DFT results

With r²SCAN, we obtain for FeMn5O8 (space group I-4m2) a volume per atom of 10.9 Å³/atom.
With PBE, we obtain for OsSSb (space group P21/c) a volume per atom of 19.0 Å³/atom.
Calculations on FeMn (space group P4/mmm) with r²SCAN yield a volume per atom of 13.0 Å³/atom.
Calculations on CaCuO2 (space group P4/mmm) with HSE06 yield a volume per atom of 11.8 Å³/atom.